Computed values

r2SCAN run on Co8CuSc3 (Cm, no. 8), Fe-for-Co substitution (site 2 of 4), 1 in 24 finished: density of states within about 0.4 eV of the Fermi level = 0.797 states/eV per atom, spin polarisation near the Fermi level = -55.34 %, net spin moment of the cell = 32.48 μB, largest spin moment on one atom = 2.706 μB
r2SCAN run on Al4AuPt3Y2 (P-4m2, no. 115), neutral Al vacancy (site 1 of 3), 30-atom cell finished: density of states within about 0.4 eV of the Fermi level = 0.540 states/eV per atom
HSE06 run on La4PtS2Se (P2/m, no. 10), I-for-Se substitution, 1 in 4 finished: density of states within about 0.4 eV of the Fermi level = 0.487 states/eV per atom
r²SCAN+rVV10 run on In6GaN2As5 (Cm) finished: density of states within about 0.4 eV of the Fermi level = 0.096 states/eV per atom
HSE06 run on AlPdPt6 (P4/mmm, no. 123), Co-for-Pd substitution, 1 in 4 finished: density of states within about 0.4 eV of the Fermi level = 0.629 states/eV per atom, spin polarisation near the Fermi level = -3.40 %, net spin moment of the cell = 5.539 μB, largest spin moment on one atom = 2.566 μB
r²SCAN+rVV10 run on HfFe4Pd (F-43m) finished: density of states within about 0.4 eV of the Fermi level = 0.679 states/eV per atom, spin polarisation near the Fermi level = -56.23 %, largest spin moment on one atom = 2.650 μB
SCAN+rVV10 run on A15 trimolybdenum silicide (Pm-3n, no. 223) finished: density of states within about 0.4 eV of the Fermi level = 0.459 states/eV per atom
BLYP run on Fe4WZn (F-43m, no. 216), neutral Fe-on-Zn antisite, 24-atom cell finished: density of states within about 0.4 eV of the Fermi level = 0.985 states/eV per atom, spin polarisation near the Fermi level = -15.31 %, net spin moment of the cell = 26.38 μB, largest spin moment on one atom = 2.468 μB
HSE06 run on CoGePtSi (Pmc2_1, no. 26), Ni-for-Co substitution, 1 in 8 finished: density of states within about 0.4 eV of the Fermi level = 0.147 states/eV per atom
r2SCAN run on Zr6Ti12O (R-3m) finished: density of states within about 0.4 eV of the Fermi level = 1.074 states/eV per atom
GFN1-xTB (tight binding) run on CGe10Si5 (Pm, no. 6), P-for-Ge substitution (site 3 of 10), 1 in 20 finished: density of states within about 0.4 eV of the Fermi level = 0.165 states/eV per atom
HSE06 run on Rh7Sb6Yb4 (Im-3m, no. 229) finished: density of states within about 0.4 eV of the Fermi level = 0.302 states/eV per atom
OFR2 run on neptunium diboride (P6/mmm, no. 191), neutral Np vacancy, 24-atom cell finished: density of states within about 0.4 eV of the Fermi level = 0.884 states/eV per atom, spin polarisation near the Fermi level = 0.67 %, net spin moment of the cell = 1.162 μB, largest spin moment on one atom = 1.920 μB
r2SCAN run on InAl3N3P (P3m1), S substituting for P, 1 in 4 finished: density of states within about 0.4 eV of the Fermi level = 0.062 states/eV per atom
r²SCAN+SOC run on Y2PTe (R-3m), neutral Te vacancy, 28-atom cell finished: density of states within about 0.4 eV of the Fermi level = 0.387 states/eV per atom
HSE06 run on Al8LaMg3 (P3, no. 143), neutral Al vacancy (site 1 of 4), 36-atom cell finished: density of states within about 0.4 eV of the Fermi level = 0.380 states/eV per atom
TM run on LuO8ScV3 (Cm, no. 8) finished: density of states within about 0.4 eV of the Fermi level = 0.311 states/eV per atom, spin polarisation near the Fermi level = 95.15 %, largest spin moment on one atom = 1.603 μB
HSE06 run on NbPd5Zn (P4/mmm), Li substituting for Zn, 1 in 4 finished: density of states within about 0.4 eV of the Fermi level = 0.207 states/eV per atom
LDA run on 2H-tantalum disulfide (P6_3/mmc, no. 194), I-for-S substitution, 1 in 16 (remark: doubtful: the cells may differ in a second way, such as a distortion that only some of them made, so their differences needn't come from the stated change) finished: density of states within about 0.4 eV of the Fermi level = 0.515 states/eV per atom
PBEsol run on ζ′-Au5Sn, Na-for-Au substitution (next to 10 Au and 2 Sn), 1 in 20 finished: density of states within about 0.4 eV of the Fermi level = 0.275 states/eV per atom
OFR2 run on AsCu3S4 (P-43m, no. 215), In-for-Cu substitution, 1 in 12 finished: density of states within about 0.4 eV of the Fermi level = 0.368 states/eV per atom
HSE06 run on Au2CrPd3 (P2/m, no. 10), Co-for-Pd substitution (next to 6 Au, 2 Cr and 4 Pd), 1 in 12 finished: density of states within about 0.4 eV of the Fermi level = 0.322 states/eV per atom, spin polarisation near the Fermi level = -4.72 %, net spin moment of the cell = 2.902 μB, largest spin moment on one atom = 3.904 μB
PBEsol run on Ga6RuSr2 (P-3, no. 147), Hg-for-Ga substitution, 1 in 18 finished: density of states within about 0.4 eV of the Fermi level = 0.454 states/eV per atom
HSE06 run on NiAs-type CuSn (P6_3/mmc, no. 194), Pt-for-Sn substitution, 1 in 16 finished: density of states within about 0.4 eV of the Fermi level = 0.296 states/eV per atom
HSE06 run on Al5PdZr (P4/mmm, no. 123), Pt-for-Pd substitution, 1 in 4 finished: density of states within about 0.4 eV of the Fermi level = 0.314 states/eV per atom
HSE03 run on AlN2W (P3m1, no. 156), neutral Al vacancy (site 1 of 2), 32-atom cell finished: density of states within about 0.4 eV of the Fermi level = 0.232 states/eV per atom
HSE06 run on RuSiTi (Pnma, no. 62), Al-for-Si substitution, 1 in 8 finished: density of states within about 0.4 eV of the Fermi level = 0.239 states/eV per atom
PBEsol run on Ni3SbSn2 (Cmcm, no. 63) finished: density of states within about 0.4 eV of the Fermi level = 0.479 states/eV per atom
PBEsol run on Nb3Ti (P4/mmm, no. 123), Zr-for-Ti substitution, 1 in 8 finished: density of states within about 0.4 eV of the Fermi level = 1.514 states/eV per atom
HSE06 run on CuFePd2 (P4/mmm, no. 123), neutral Pd vacancy, 32-atom cell finished: density of states within about 0.4 eV of the Fermi level = 0.341 states/eV per atom, spin polarisation near the Fermi level = -45.06 %, net spin moment of the cell = 30.64 μB, largest spin moment on one atom = 3.550 μB
r2SCAN run on Ga12Al4AsN13P2 (Pm), close pair finished: density of states within about 0.4 eV of the Fermi level = 0.038 states/eV per atom, interaction energy of the pair (negative for attraction) = -0.373 eV
PBEsol run on BaPd2PSb (Fmmm), As substituting for P, 1 in 6 finished: density of states within about 0.4 eV of the Fermi level = 0.440 states/eV per atom